{"compound": "a-InGaZnO4 (low density, 5.53 g/cc)", "system": "O atom (bonded to 3 In and 1 Zn at 1.98 to 2.25 Å), defect-free, quenched sample 5", "method": "r2SCAN with semicore states", "remark": "such values missed their lab check; a learned potential made the glass", "oxygen-17 quadrupolar coupling C_Q [MHz]": 1.54}